CaCu2Ge2Y (P-3m1), (11-20) surface plane, slab thickness = 8.4 Å
functional: r2SCAN
density of states within about 0.2 eV of the Fermi level: 0.495 states/eV per atom

AlGeNi2Si2 (P21)
functional: r2SCAN
density of states within about 0.4 eV of the Fermi level: 0.199 states/eV per atom
energy of mixing from Ni2AlGe3 and Ni2AlSi3 in the C2221 structure: 4.550 meV/atom

ScOF (scandium oxyfluoride) (P41212), P_{O}, 1 out of 16
functional: PBEsol
substitution energy: 7.57 eV

Nb2TiV (F-43m), (110) surface plane, slab thickness = 9.0 Å
functional: AM05
computed band gap: 0.00 eV

CsRbAg6S4 (C2/m)
functional: r2SCAN
hole mass (harmonic mean over directions): 0.616 m_e
shear modulus (Hill average): 7.51 GPa
Young's modulus (Hill average): 18.86 GPa
Poisson's ratio (Hill average): 0.255
longitudinal speed of sound in a polycrystal: 2.242 km/s
transverse speed of sound in a polycrystal: 1.285 km/s

AgAlO2 (silver aluminate) (I-42d), neutral Ag_{i}, 32-site supercell
functional: HSE06
computed widest gap near the Fermi level: 1.516 eV
computed gap between filled and empty levels: 0.000 eV
experiment: undoped AgAlO2 (orthorhombic β, Pna21): band gap 2.95 eV

MoRu6W (P-3m1)
functional: PET-OMAD-S (machine-learned potential)
bulk modulus: 304 GPa

Fe2Ni5 (C2/c), (001) surface plane, slab thickness = 12.7 Å
functional: MACE-MPA-0 (machine-learned potential)
surface energy: 2.63 J/m²

Au2Pd (R-3m), (10-11) surface plane, slab thickness = 3.7 Å
functional: r2SCAN+SOC
remark: doubtful: it includes the strain energy of another functional's geometry
surface energy: 1.41 J/m²

CoTa2 (I4/mcm), Ni_{Co}, 1 out of 8
functional: LDA
remark: doubtful: it includes the strain energy of another functional's geometry
substitution energy: 0.09 eV

HfNb2Se6, sheet
functional: r2SCAN
work function: 5.33 eV

OY3Zr (Pm-3m), neutral V_{Zr}, 40-atom supercell, referenced to the pure elements
functional: HSE06
remark: doubtful: it includes the strain energy of another functional's geometry
defect formation energy: 0.41 eV

InNiPdY (F-43m), (110) surface plane, slab thickness = 4.6 Å
functional: r2SCAN
work function: 3.15 eV

BaCa2Mg9 (C2/m), Sn_{Mg} (site 2 of 3), 1 out of 27
functional: r2SCAN
density of states within about 0.4 eV of the Fermi level: 0.565 states/eV per atom

InSb (indium antimonide) (Cmcm), Co_{In} (site 1 of 2), 8.33% Co-doped
functional: r2SCAN
density of states within about 0.4 eV of the Fermi level: 0.427 states/eV per atom

CdSnO2 (Pm), neutral Cd vacancy (site 3 of 3), 24-atom cell, from the pure elements
functional: r2SCAN+rVV10
defect formation energy: 1.25 eV